First-principles data

CaLa$_{2}$HfO$_{6}$ (P2$_{1}$/c, monoclinic)
functional: DFT (PBE)
remark: doubtful
harmonic mean of the directional hole effective masses: 2.696 m₀

ZrPtS$_{2}$Se$_{2}$ (P3m1, trigonal)
functional: r2SCAN+D3(BJ)
enthalpy of formation: -1.09 eV/atom

t-HfO$_{2}$
functional: r2SCAN meta-GGA
unit-cell edge length a: 3.577 Å
lattice parameter c: 5.202 Å
crystallographic density D$_{x}$: 10.50 g/cm³
mean nearest-neighbour distance: 2.059 Å
shortest O–neighbor distance in the first coordination shell: 2.059 Å
distance from oxygen to the furthest atom in its first coordination sphere: 2.059 Å
experimental value: HfO2 (phase not stated): density = 10.108 g/cm³ (X-ray diffraction)

HfMoPb$_{2}$S$_{4}$ (P-6m2, hexagonal)
functional: rev-vdW-DF2
enthalpy of formation: -0.93 eV/atom

Mn$_{2}$PtNi (Pmmm, orthorhombic), +1.5% (001) biaxial strain, out-of-plane dimension fixed
functional: DFT (PBEsol)
remark: doubtful
D(E) averaged from about 0.2 eV below to about 0.2 eV above E$_{F}$: 1.332 states/eV per atom
average v$_{F}$: 2.126 10⁵ m/s

GaAl$_{2}$P$_{3}$ (C222, orthorhombic), (010)-plane biaxial strain: -2%
functional: GFN1-xTB (tight binding)
mean atomic volume: 21.3 A^3/atom

Pt$_{2}$CoCu$_{9}$ (P4/mmm, tetragonal)
functional: MACE-MPA-0 (machine-learned potential)
mean atomic volume: 12.6 A^3/atom

ScTi$_{6}$Mo (P-6m2, hexagonal)
functional: DFT (PBEsol)
D(E) averaged from about 0.2 eV below to about 0.2 eV above E$_{F}$: 1.334 states/eV per atom

InGaPSb (P3m1), on the lattice of InGaAsSb
functional: DFT (PBEsol)
remark: without LO-TO splitting
highest optical phonon frequency at Γ: 304 cm-1

L10 FePd, spin-unpolarized
functional: WC
remark: doubtful: it includes the strain energy of another functional's geometry
total energy with respect to the ferromagnetically initialised solution: 719.2 meV per Fe atom

B1 RbCl
functional: DFT (PBEsol)
arithmetic mean of the Voigt and Reuss shear moduli: 8.47 GPa
modulus of elasticity (Hill average): 21.79 GPa
C11: 40.15 GPa
C12: 5.41 GPa
C44: 5.00 GPa
experimental value: shear modulus = 7.8 GPa, Young's modulus = 19.73 GPa (NaCl structure, polycrystal, 298 K, Voigt-Reuss-Hill average of single-crystal constants, from single-crystal elastic constants), C11 = 36.45 GPa (rock salt, single crystal), C12 = 6.2 GPa (single crystal, 300 K), C44 = 4.75 GPa (single crystal, 222 K)

Fe$_{3}$Pt$_{2}$Ni$_{7}$ (Pmmm, orthorhombic)
functional: EAM (force field)
remark: without LO-TO splitting
highest optical phonon frequency at Γ: 300 cm-1